RbCuZnSe2 [Cmme] / r2SCAN meta-GGA / highest phonon frequency at q = 0 for the cell used in the calculation 307.6 cm^-1
RhAsSe [Pmn21, orthorhombic] / r2SCAN meta-GGA / highest phonon frequency at q = 0 for the cell used in the calculation 282.8 cm^-1
CsI2Cl [R-3m, rhombohedral] / DFT (PBEsol) / highest phonon frequency at q = 0 for the cell used in the calculation 205.2 cm^-1 / ΔE_mix vs. R-3m CsCl3 and R-3m CsI3 105.6 meV per atom
Tl2SBr3Cl3 [Fmm2, orthorhombic] / DFT-LDA / highest phonon frequency at q = 0 for the cell used in the calculation 335.1 cm^-1
Na2Li4AcScP4 [C2/m, monoclinic] / HSE06 hybrid DFT / highest phonon frequency at q = 0 for the cell used in the calculation 474.3 cm^-1 / ΔE_mix vs. P-3m1 NaLi2AcP2 and P-3m1 NaLi2ScP2 56.77 meV per atom
ZrIr2Ga [I4/mmm, tetragonal] / SevenNet-l3i5 (machine-learned potential) / highest phonon frequency at q = 0 for the cell used in the calculation 244.9 cm^-1
YAgSeS [Cm, monoclinic] / HSE06 hybrid DFT / highest phonon frequency at q = 0 for the cell used in the calculation 273.4 cm^-1 / ΔE_mix vs. C2/m YAgS2 and C2/m YAgSe2 9.219 meV per atom
NaAgCdGeSe4 [I-4, tetragonal] / r2SCAN meta-GGA / highest phonon frequency at q = 0 for the cell used in the calculation 273.4 cm^-1
cubic VC / DFT (PBEsol) / highest phonon frequency at q = 0 for the cell used in the calculation 655.1 cm^-1 / isotropic Poisson ratio (VRH) 0.219 / polycrystalline longitudinal sound velocity 10.28 km s⁻¹ / v_t (polycrystal) 6.165 km s⁻¹ / elastic Debye temperature θ_D 985.8 K; vs expt.: Poisson's ratio = 0.22 (298 K)
LaSeAt [R-3m, rhombohedral] / rVV10 / highest phonon frequency at q = 0 for the cell used in the calculation 171.7 cm^-1
Nb3VO10 [Pm, monoclinic] / rVV10 / highest phonon frequency at q = 0 for the cell used in the calculation 953.7 cm^-1
Zn3CdAs4O14 [P1, triclinic] / MACE-MPA-0 (machine-learned potential) / highest phonon frequency at q = 0 for the cell used in the calculation 887.6 cm^-1
CaMg2CdO4 [Cmmm, orthorhombic] / MACE-MPA-0 (machine-learned potential) / highest phonon frequency at q = 0 for the cell used in the calculation 555.4 cm^-1 / ΔE_mix vs. Cmmm CaMg3O4 and Cmmm CaCd3O4 92.34 meV per atom
InGeBi [Cm, monoclinic] / PET-MAD-S 1.6 (machine-learned potential) (remark: doubtful: it relaxed to a cell whose proportions differ from the given one's by over 8%) / highest phonon frequency at q = 0 for the cell used in the calculation 107.3 cm^-1
HgCdSTe [P3m1, trigonal] / r2SCAN meta-GGA / highest phonon frequency at q = 0 for the cell used in the calculation 242.2 cm^-1
RbTlHgS2 [P2/c, monoclinic] / DFT (PBEsol) / highest phonon frequency at q = 0 for the cell used in the calculation 351.7 cm^-1